Simulation summary

cubic LiPdCdIn (F-43m) | r²SCAN | net magnetic moment 0.0 μB/atom